- fluorinated α-Al$_{2}$O$_{3}$(0001) with 10.2 F/nm², top Al atom (originally bonded to 3 F and 3 O) carrying 2 I (the surface has 2 F fewer), in a rebuilt form of the surface, 1.37 nm² cell: r2SCAN+rVV10 (remark: a state may be metastable; the starting site has a lower form; the surface has many rebuilt forms, and lower ones may exist) Bader charge of the Al atom 2.52 e, total Bader charge of the ligands -1.43 e, outward displacement of the Al atom -0.05 Å, length of the Al atom's shortest bond to the surface 1.74 Å, number of the Al atom's remaining bonds to the surface 4